Computed values

At the HSE06 level, a complex of F on the N site and Fe on the Ga site in wurtzite GaN (charge +1, spin 2, about Cs symmetry, nucleus: Ga with 4 N at 1.91 to 1.96 Å, 3.22 Å from the atom with the most spin, mean of 2 alike) shows a C_Q(⁶⁹Ga) of 8.11 MHz, a nuclear quadrupole coupling asymmetry η of 0.82, a spin density integrated over the atom's Voronoi cell of 0.010 electrons, a s-orbital spin population in the atom's PAW sphere of 0.003 electrons, a l = 1 component of the spin population in the atom's PAW sphere of 0.005 electrons and an atomic d spin population ρ_d (PAW sphere) of 0.003 electrons. According to HSE06, a complex of Be on the Ga site and Li on the Ga site in β-Ga2O3 (charge 0, spin 1/2, on the Ga site with 4 O at a mean 1.84 Å and the Ga site with 4 O at a mean 1.84 Å, about C1 symmetry, nucleus: Ga with 6 O at 1.94 to 2.09 Å, 3.23 Å from the atom with the most spin) has a C_Q(⁶⁹Ga) of -20.3 MHz, a nuclear quadrupole coupling asymmetry η of 0.57, a spin density integrated over the atom's Voronoi cell of -0.003 electrons, a s-orbital spin population in the atom's PAW sphere of -0.001 electrons and a l = 1 component of the spin population in the atom's PAW sphere of -0.002 electrons.